crystal & space group & theory & average volume per atom [Å^3/atom] \\
\hline
SnPtSe4 & P2/m & r2SCAN+D3(BJ) & 23.6 \\